First-principles data

orthorhombic AgBa₄Li₃P₄ (Imm2) was studied in AM05 (remark: doubtful: it includes the strain energy of another functional's geometry), where its E_mix (ref. BaAgP and BaLiP, both P63/mmc) equals -0.178 meV per atom.